DFT results

[r²SCAN+rVV10] C₁₇H₁₅BrO [#2]: C 2p orbital occupancy per atom = 2.8, carbon 2p band centre (filled states only, valence band top at zero) = -4.75 eV, H 1s orbital occupancy per atom = 0.7, hydrogen 1s band centre (filled states only, valence band top at zero) = -5.42 eV, O 2p orbital occupancy per atom = 4.6, oxygen 2p band centre (filled states only, valence band top at zero) = -3.02 eV
[r²SCAN] ZnInON [Pmc21]: cell volume per atom = 13.7 Å³ per atom
[r²SCAN] Sr2Pt6GeSi [C2/m]: formation energy = -0.82 eV/atom
[r²SCAN+U+rVV10 shifted to the HSE06 gap] Rb₂HgFeBr₆ [#12]: calculated offset of the absorption onset above the band gap = 0.79 eV, threshold energy for direct absorption of 10 per micrometer = 2.95 eV, α at 589 nm (direct transitions only) = 0.18 per μm, theoretical maximum power conversion efficiency of a 0.5 μm thick solar cell from direct absorption = 10.6 %
[r²SCAN+U] CsCuFeF₆ [#2]: maximum spin moment within an atomic sphere = 4.05 μ_B
[r²SCAN] Ac₂InSbO₇ [#74]: Ac 5f orbital occupancy per atom = 0.4, actinium 5f band centre (filled states only, valence band top at zero) = -1.97 eV, Sb 5s orbital occupancy per atom = 0.7, antimony 5s band centre (filled states only, valence band top at zero) = -7.73 eV, Sb 5p orbital occupancy per atom = 1.1, antimony 5p band centre (filled states only, valence band top at zero) = -4.31 eV
[r²SCAN] Ti₂V [#11]: maximum spin moment within an atomic sphere = 1.68 μ_B
[r²SCAN+rVV10 shifted to the HSE06 gap] BaAgMgCl6 [C2]: static refractive index n(0) = 1.89, optical dielectric constant = 3.57, real part of the complex refractive index at 589 nm = 1.93, Δn(λ → ∞) = 0.266, 589 nm birefringence = 0.544, threshold energy for direct absorption of 1 per micrometer = 1.67 eV
[r²SCAN+rVV10 shifted to the HSE06 gap] Tl₄Pm₃HoS₈ [#166]: refractive index for 589 nm light polarised normal to the c axis = 2.75, n_c(589 nm) = 2.82
[r²SCAN] Gd₃Ag₃Ge₂Si [#189]: Ag–Si nearest-neighbor distance = 2.74 Å, Ag–Ge nearest-neighbor distance = 2.77 Å, Gd–Si nearest-neighbor distance = 2.98 Å
[r²SCAN+rVV10] HfTi₂Te₄ [#12]: Hf 5d PDOS at E_F (states/eV/Hf atom) = 0.57, Ti 3d PDOS at E_F (states/eV/Ti atom) = 0.91, Te 5s PDOS at E_F (states/eV/Te atom) = 0.006, Te 5p PDOS at E_F (states/eV/Te atom) = 0.061
[r²SCAN+U] Cs₂NaPuCl₆ [#87]: average Bader volume of Cs = 40.4 Å3, average Bader volume of Na = 8.9 Å3, average Bader volume of Pu = 20.0 Å3, average Bader volume of Cl = 35.5 Å3